low-density amorphous InGaZnO4 (4.75 g/cm³), In atom (bonded to 5 O; 3.48 Å from the defect) at an O vacancy holding two H (charge 0; as two H on metals; the missing O was bonded to 1 In and 3 Zn; nearest metals Zn at 1.9 Å, In at 2.0 Å, Zn at 2.1 Å, Zn at 2.9 Å and Zn at 3.1 Å) | HSE06 on r²SCAN geometries (remark: such values missed their lab check, which had only other elements; a learned potential made the glass) | ¹¹⁵In nuclear quadrupole coupling constant (C_Q) 257 MHz